Calculated properties

TASK on r²SCAN geometries gives Ge:MgZnO2 (Pmc2₁) at [Ge] = 6.6×10²⁰ cm⁻³, i.e. 3.12% of the Mg sites (ordered alloy phase, periodic dopants in the neutral charge state, undoped r2SCAN lattice vectors, spin-orbit effects omitted) (remark: not checked against measurements) a v_doped/v_undoped (conduction band velocity, supercell folding corrected, at the filling level for one electron per dopant) of 0.93, an unfolded conduction-band spectral weight at the Fermi level expected for one electron per dopant of 89 %, a fraction of conduction-band weight on germanium at the level one electron per dopant would fill to of 2.2 % and a wavefunction weight of the undoped conduction band on the replaced atom, at the nominal Fermi level for one electron per impurity atom of 0.3 %.
r²SCAN predicts that BP (space group F-43m) doped with 6.7×10²⁰ cm⁻³ Be occupying 1.56% of the B sublattice (periodic charge-neutral doping, pristine r2SCAN lattice constants, SOC not included) (remark: not checked against measurements) has a zone-folding-corrected Fermi velocity ratio vF(doped)/vF(undoped band) of 0.96, a Fermi-surface spectral weight of the unfolded band of 90 %, a Be-projected weight of the band at EF of 2.6 % and a projected weight of the undoped band on the atom to be replaced, at the Fermi surface of 0.7 %.